Computed values

We ran DFT (r2SCAN) on orthorhombic Mo3VP2 [Immm, orthorhombic] and found that its intraband plasma frequency is 4.24 eV, its √⟨v_F²⟩ is 4.39 ×10⁵ m/s, its electrical resistivity times electron MFP is 12.6 ×10⁻¹⁶ Ω m², its smallest intraband plasma frequency is 4.03 eV, its maximum plasma frequency is 4.55 eV and its ρλ along the most favorable axis is 11.1 ×10⁻¹⁶ Ω m².